Computed values

AsS$_{3}$Tl$_{3}$ [R3m], +0.8% equibiaxial strain in (0001); LDA; strain energy per atom: 0.369 meV atom⁻¹; average in-plane stress (tensile positive): 0.332 GPa
platinum cadmium silicide Pt$_{5}$CdSi [P4/mmm]; r2SCAN; E$_{form}$: -0.48 eV atom⁻¹
Ta-Mo compound Ta$_{7}$Mo [P4/mmm], +2% equibiaxial strain in (001); EAM (force field); volume: 17.9 Å^3/atom
H$_{8}$NC$_{3}$Cl [P2$_{1}$/c], +1.2% uniaxial strain parallel to [010]; r2SCAN+D3(BJ)-ATM (remark: without LO-TO splitting); highest-frequency Γ mode without LO–TO splitting: 3143 1/cm
CoGeNi$_{3}$Si$_{3}$ [R3], -1.5% equibiaxial strain in (0001); HSE06; volume: 11.0 Å^3/atom
sodium scandium telluride NaScTe$_{2}$ [P6$_{3}$/mmc]; PBEsol; harmonic average of the effective mass of holes over crystal directions: 0.258 mₑ; isotropic shear modulus μ (Hill approximation): 16.68 GPa; Young's modulus E in the Hill approximation: 43.27 GPa; second-order elastic constant C$_{11}$: 68.10 GPa; second-order elastic constant C$_{12}$: 21.69 GPa
Sr-Ca-Pd-Al compound SrCaPd$_{2}$Al$_{6}$ [Amm2]; r2SCAN+rVV10; E$_{form}$: -0.56 eV atom⁻¹
potassium iridium selenide KIrSe$_{2}$ [R$\bar{3}$m]; r2SCAN; volume: 22.9 Å^3/atom